DFT results

Task: estimate the MACE-MPA-0 (machine-learned potential) result for Ca4CdCuO6 [C2/m] (remark: doubtful: the cell and its end members may not have kept one structure).
Answer: formation energy referenced to the Immm phases of Ca2CuO3 and Ca2CdO3 5.156 meV per atom